Calculated properties

Task: estimate the DFT (PBE) result for Ba2SrTi3O9 (Cmmm) (-2.25% uniaxial strain along [001]).
Answer: mean electron mass 0.60 m_e